First-principles data

At the r2SCAN on HSE06 geometries level, interstitial Ru in alpha-Al2O3 (R-3c) (charge -1, spin 1/2, about C1 symmetry, nucleus: O with 4 Al at 1.88 to 2.11 Å and 1 Ru at 2.52 Å, 2.52 Å from the atom with the most spin) (remark: this charge is never the stable one; in a test radical the isotropic part was over 25% off the all-electron value) shows a Fermi contact hyperfine coupling a_iso of ¹⁷O of -33.7 MHz and an axial component of the ¹⁷O hyperfine tensor, (A∥ − A_iso)/2 of -4.06 MHz.

At the DD-PBE0 on HSE06 geometries level, Se(O) in monoclinic hafnium oxide (P21/c) (charge +3, spin 1/2, on the O site with 3 Hf at a mean 2.08 Å, about C1 symmetry, nucleus: O with 1 Se at 1.93 Å and 3 Hf at 2.17 to 2.30 Å, 1.93 Å from the atom with the most spin) (remark: this charge is never the stable one) shows a Fermi contact hyperfine coupling a_iso of ¹⁷O of -28.3 MHz, an axial component of the ¹⁷O hyperfine tensor, (A∥ − A_iso)/2 of -25.1 MHz, an oxygen-17 quadrupole coupling constant (QCC) of -5.93 MHz and a spin density integrated over the atom's Voronoi cell of 0.143 electrons.